ωB97M-V//r2SCAN+rVV10 predicts that SiMe3Cl adsorbed on dried amorphous SiO2, with strained, exposed Si and 1.4 free OH per nm² (molecular adsorbate, areal density 0.69 nm⁻²) (remark: the same calculation in r2SCAN+rVV10 missed its lab check; one small patch, and a learned potential made the glass; the surface is metastable, as it has a lower form) has an adsorption energy (negative if bound) of -0.74 eV.
transition-state theory on optB88-vdW//r2SCAN+rVV10 gives the reaction C5HF6O2* + H2O → Hhfac + OH* at a full inhibitor layer of hexafluoroacetylacetone (enol) (bound by Hhfac + NH2* → C5HO2F6* + NH3; 1.7 per nm²) on a-Si₃N₄ with 4.3 NH₂/nm² and 4.3 NH/nm² (in-plane cell area 1.16 nm², pressure of the gas 10 Pa) (remark: r2SCAN+rVV10 missed its lab check on layers' densities and losses; its edge-sharing tetrahedra may be unusually reactive; one patch of a glass that a learned potential made; the slab has a lower form) a Arrhenius activation energy of the reaction from the adsorbed state (250 °C) of 1.10 eV, a log10 of the rate constant of the reaction from the adsorbed state in s⁻¹ (250 °C) of -0.2, a log10 of the reverse rate constant in s⁻¹ (250 °C) of -2.4, a Arrhenius activation energy of desorption of the gaseous product (250 °C) of 0.94 eV, a log10 of the rate constant of desorption of the gaseous product in s⁻¹ (250 °C) of 8.2 and a log10 of the reaction probability per collision (250 °C) of -13.1.
r2SCAN ΔSCF on r2SCAN+rVV10 geometries predicts that a surface Ru atom (bonded to 9 Ru, and to C and O of the adsorbate; 0.1 Å above the adsorbate-free surface's top heavy atom) beside intact adsorbed butanal on clean Ru(0001) (areal coverage of 0.99 per square nanometer) (remark: its lab check passed, but had no case like this) has a core-level Ru 3d5/2 binding energy (from the Fermi level, calibrated to one measured line) of 279.77 eV, a core-level Ru 3d5/2 binding-energy shift (relative to the substrate's own line) of -0.22 eV, an initial-state part of the Ru 3d5/2 shift (relative to the substrate's own line) of -0.17 eV and a final-state (screening) part of the Ru 3d5/2 shift (relative to the substrate's own line) of -0.05 eV.
LDA predicts that a rutile TiO₂ supercell (8 formula units) with 1 Ga and 1 Sb substituting for Ti atoms (most stable configuration found, fully relaxed cell, orthorhombic Imm2) (remark: not checked against measurements) has a computed band gap of 1.8 eV.
r2SCAN gives the 16 O atoms (those within 4 Å of the defect) at an O vacancy holding two H (charge 0; as two H on metals; the missing O was bonded to 2 In, 1 Ga and 1 Zn; nearest metals Zn at 1.9 Å, Ga at 2.1 Å, In at 2.5 Å, In at 3.1 Å and In at 3.6 Å) in amorphous In-Ga-Zn oxide (In:Ga:Zn = 3:2:1) (remark: not checked against measurements; a learned potential made the glass) a mean initial-state O 1s binding-energy shift (relative to the same atoms without the defect) of -0.06 eV.
r2SCAN predicts that a Ga atom (bonded to 4 O; 3.08 Å from the defect) (the higher in coupling of 2 such) at an O vacancy holding two H (charge 0; as two H on metals; the missing O was bonded to 2 In and 2 Ga; nearest metals Ga at 1.8 Å, In at 2.1 Å, Ga at 2.4 Å, In at 2.5 Å and In at 3.6 Å) in InGaZnO₄ quenched into the amorphous state at 270 K ps⁻¹ (remark: such values missed their lab check; a learned potential made the glass) has a quadrupole coupling C_Q of ⁷¹Ga of 15.6 MHz and a field-gradient asymmetry η of 0.34.
rev-vdW-DF2 on r2SCAN+rVV10 geometries predicts that single Sb atom on defective monolayer h-BN (free-standing, single B vacancy) (remark: not checked against measurements; the top is a crossing of two electronic states; leaving the opening costs more) has a barrier to pass through the sheet from where it lands of 6.22 eV.
ωB97M-V//ωB97X-D3(BJ) gives gaseous TiF (name: titanium monofluoride) a Ti 4s share of the orbital emptied by vertical ionization of 83 %, a Ti 3d share of the orbital emptied by vertical ionization of 10 %, a share of the orbital emptied by vertical ionization that lies outside the free atoms' occupied shells of 7 % and a root-mean-square radius of the orbital emptied by vertical ionization of 1.9 Å.
harmonic transition-state theory on RPBE//rev-vdW-DF2 gives CH₂* decomposition to CH* + H* on the Si termination of C49-TiSi₂(021) in the a < c < b cell setting a log10 of the forward rate constant in s⁻¹ (200 °C) of 4.9, a log10 of the forward rate constant in s⁻¹ (300 °C) of 6.3, a log10 of the forward rate constant in s⁻¹ (400 °C) of 7.3 and a log10 of the backward rate constant in s⁻¹ (300 °C, per site at unit coverages) of 3.5.
ωB97X-D3(BJ) predicts that the transition state of the gas-phase oxidative addition Ir(acac)(CO) + H2O → IrH(acac)(OH)(CO) (singlet path; acac: acetylacetonate) has a O-H distance (breaking bond) of 1.41 Å, a O-H Mayer bond order (breaking bond) of 0.31, a Ir-O distance (forming bond) of 2.06 Å, a Ir-O Mayer bond order (forming bond) of 0.68, a Ir-H distance (forming bond) of 1.60 Å and a Ir-H Mayer bond order (forming bond) of 0.72.
r2SCAN predicts that AuTe₂Cl (Cmcm, No. 63) (r2SCAN-optimized geometry with lattice parameters a < c < b) (remark: without dispersion, so weakly bound layers or chains may lie too far apart; its Fermi surface is small, so slight doping could change this greatly) has a ballistic conductance per area (across the (111) plane) of 0.0454 ×10¹⁵ S/m².
ωB97M-V//ωB97X-D3(BJ) gives gas-phase dissociative attachment (e + RhCl₂(OH) → OH + RhCl₂⁻) (remark: not checked against measurements; a ground state's spin is unsure) a thermochemical threshold energy at 0 K of -1.29 eV.